{"compound": "InAsO4", "space_group": "Cmcm", "system": "neutral In vacancy, 36-atom cell", "method": "PBEsol", "M_tot per cell [μB]": 1.01, "maximum site-projected spin moment [μB]": 0.510}
{"compound": "SrSbAsO6", "space_group": "P312, #149", "system": "neutral As self-interstitial (As_i), 27-atom cell", "method": "r2SCAN+rVV10", "M_tot per cell [μB]": 1, "maximum site-projected spin moment [μB]": 0.144}
{"compound": "In3Al4As7", "space_group": "Cm, #8", "system": "O-for-As substitution (OAs) (site 1 of 7), 1 in 21", "method": "r2SCAN", "remark": "doubtful: the moment doesn't fit the electron count, so bands are partly filled on this k-mesh", "M_tot per cell [μB]": 0.875, "maximum site-projected spin moment [μB]": 0.179}
{"compound": "CoPtF6", "space_group": "R-3, #148", "system": "Ni-for-Co substitution (NiCo), 1 in 4", "method": "r2SCAN+rVV10", "M_tot per cell [μB]": 11, "maximum site-projected spin moment [μB]": 2.685}
{"compound": "BiTeO3I", "space_group": "P21/c, #14", "system": "neutral Te on the I site (TeI), 24-atom cell", "method": "LDA", "M_tot per cell [μB]": 1.001, "maximum site-projected spin moment [μB]": 0.398}
{"compound": "wurtzite-stannite Cu2ZnGeS4", "space_group": "Pmn21", "system": "Bi substituting for S (site 1 of 3), 1 in 16", "method": "r2SCAN+D3(BJ)", "M_tot per cell [μB]": 1, "maximum site-projected spin moment [μB]": 0.207}
{"compound": "ScAl4N5", "space_group": "Cm, #8", "system": "Si-for-N substitution (SiN) (site 4 of 5), 1 in 15", "method": "AM05", "M_tot per cell [μB]": 0.998, "maximum site-projected spin moment [μB]": 0.205}
{"compound": "Sr2CrNbO6", "space_group": "C2/m, #12", "system": "F-for-O substitution (FO) (5-fold site), 1 in 18", "method": "r2SCAN", "remark": "not the ground state", "M_tot per cell [μB]": 8, "maximum site-projected spin moment [μB]": 2.403}
{"compound": "orthorhombic Ba2SiO4", "system": "Sc-for-Ba substitution (ScBa) (20-fold site), 1 in 8", "method": "r2SCAN", "M_tot per cell [μB]": 0.999}
{"compound": "Sn2PtS3Se3", "space_group": "P3m1, #156", "system": "Sb-for-Sn substitution (SbSn) (site 2 of 2), 1 in 8", "method": "LDA", "remark": "doubtful: the moment doesn't fit the electron count, so bands are partly filled on this k-mesh", "M_tot per cell [μB]": 0.550, "maximum site-projected spin moment [μB]": 0.063}
{"compound": "ScInN2", "space_group": "C2/c, #15", "system": "C-for-N substitution (CN) (next to 3 In and 3 Sc), 1 in 16", "method": "HSE06", "remark": "doubtful", "M_tot per cell [μB]": 1}
{"compound": "SrCaNI", "space_group": "P-6m2, #187", "system": "neutral vacant Sr site (VSr), 32-atom cell", "method": "PBEsol+SOC", "M_tot per cell [μB]": 1.941, "maximum site-projected spin moment [μB]": 0.362, "largest orbital moment magnitude on any atom [μB]": 0.001}